HgGeTe (P3m1), neutral Ge vacancy, 27-atom cell
functional: r²SCAN+SOC
near-Fermi-level density of states (DOS, window half-width ≈ 0.4 eV): 0.263 states/eV per atom

ordered Hf₀.₂₅Zr₀.₂₅Ti₀.₅N (R-3m), O(N) defect (next to 3 Hf and 3 Ti), 25% O
functional: HSE12
near-Fermi-level density of states (DOS, window half-width ≈ 0.4 eV): 0.301 states/eV per atom

Au₁₂Ag₃Al (P4/mmm), Hg(Au) defect (site 2 of 5), 1 in 24
functional: r²SCAN
unit-cell parameter a: 4.180 Å
c-axis lattice parameter: 15.93 Å
average distance from the dopant site to its 12 nearest neighbors: 2.886 Å
change in average atomic volume: 0.775 %

In₂BiTe (001) surface (Cmcm), 12.3 Å film
functional: PET-OMat-S (machine-learned potential)
γ_surf: 0.12 J m-2

Nb₆FeSn (Pm-3), Sb(Sn) defect, 1 in 4
functional: GGA-PBEsol
near-Fermi-level density of states (DOS, window half-width ≈ 0.4 eV): 0.998 states/eV per atom
spin polarisation in the vicinity of the Fermi level: 15.05 %
net spin magnetization integrated over the cell: 2.514 Bohr magnetons
largest atomic spin magnetic moment: 1.025 Bohr magnetons

IrCoNiAl₃ (P3m1), Ru(Ni) defect, 1 in 6
functional: MS-B86bl
near-Fermi-level density of states (DOS, window half-width ≈ 0.4 eV): 0.296 states/eV per atom
spin polarisation in the vicinity of the Fermi level: 29.36 %
largest atomic spin magnetic moment: 1.006 Bohr magnetons

Zr5AlSb3 (P63/mcm), neutral Sb-on-Al antisite, 36-atom cell, from the pure elements
functional: LDA
remark: doubtful: it includes the strain energy of another functional's geometry
defect formation enthalpy ΔHf: -0.23 eV

Mg₄RhPd₂Au (11-20) surface (R-3m), 11.1 Å film
functional: MS-B86bl
remark: doubtful: it includes the strain energy of another functional's geometry
γ_surf: 1.19 J m-2

Rh₄Cu (110) surface (I4/m), 4.2 Å film
functional: HSE06
near-Fermi-level density of states (DOS, window half-width ≈ 0.2 eV): 1.191 states/eV per atom

ordered GaSe₀.₇₅S₀.₂₅ (P-6m2), Cd(Ga) defect (site 2 of 4), 3.12% Cd
functional: rVV10
remark: doubtful
net spin magnetization integrated over the cell: 0.117 Bohr magnetons
largest atomic spin magnetic moment: 0.012 Bohr magnetons

Sc4Ni2GaGe4 (C2/m), (110) surface, 7.6 Å film
functional: HSE12s
vacuum work function: 3.33 eV

Ba2HfTe4 (P21/m), neutral Hf vacancy, 28-atom cell
functional: LDA
remark: doubtful: the moment doesn't fit the electron count, so bands are partly filled on this k-mesh
net spin magnetization integrated over the cell: 0.867 Bohr magnetons
largest atomic spin magnetic moment: 0.180 Bohr magnetons

Ir4Cu3O12 (Im-3), Sn substituting for Cu, 1 in 6
functional: r²SCAN
remark: doubtful
energy of substitution: -1.64 eV

kotoite-type Mn₃B₂O₆, As(O) defect (site 2 of 2), 1 in 24
functional: HSE06
remark: not the ground state
energy of substitution: 6.42 eV

SnTiNb₂S₈ (Cm), atomically thin sheet, 1 layer
functional: r²SCAN+D3(BJ)
near-Fermi-level density of states (DOS, window half-width ≈ 0.2 eV): 0.391 states/eV per atom

ordered GeS₀.₂₅Se₀.₇₅ (P2₁/m), atomically thin sheet, 2 layers
functional: LDA
CBM depth below vacuum: 3.94 eV

TlCoB₂O₆ (R-3), Ni(Co) defect, 1 in 4
functional: GGA-PBEsol
net spin magnetization integrated over the cell: 1 Bohr magnetons
largest atomic spin magnetic moment: 1.002 Bohr magnetons

tetragonal Cu₂CdGeSe₄
functional: SCAN+rVV10
remark: doubtful: it includes the strain energy of another functional's geometry
ΔHf: -0.36 eV/atom

SrFeGa₄ (Pmma), Al(Ga) defect (4-fold site), 1 in 16
functional: r²SCAN
remark: doubtful: a label or description may not fit the structure that was computed
average distance from the dopant site to its 2 nearest neighbors: 2.340 Å

CuHf₂Bi₃ (P-4m2), Pd(Cu) defect, 1 in 4
functional: r²SCAN+SOC
near-Fermi-level density of states (DOS, window half-width ≈ 0.4 eV): 0.507 states/eV per atom

NbMo₃S₈, neutral V(Mo) defect (site 3 of 3) in a sheet, 36-atom cell, from the pure elements
functional: r²SCAN+rVV10
defect formation enthalpy ΔHf: 6.87 eV

ordered Sn₀.₂₅Ge₀.₇₅S₀.₅Se₀.₅ (Cm), neutral Ge(Sn) defect (3-fold site), 32-atom cell
functional: evGW0@r²SCAN
calculated largest Eg near the Fermi energy: 1.301 eV
calculated energy gap between occupied and unoccupied states: 1.301 eV

TiCoNi6 (P4/mmm), Li substituting for Ni (site 1 of 2), 1 in 24
functional: r²SCAN+rVV10
near-Fermi-level density of states (DOS, window half-width ≈ 0.4 eV): 0.769 states/eV per atom
spin polarisation in the vicinity of the Fermi level: -63.78 %
net spin magnetization integrated over the cell: 15.66 Bohr magnetons
largest atomic spin magnetic moment: 2.167 Bohr magnetons

Co₂AgCu (11-20) surface (R3m), 6.5 Å film
functional: GGA-PBEsol
vacuum work function: 4.42 eV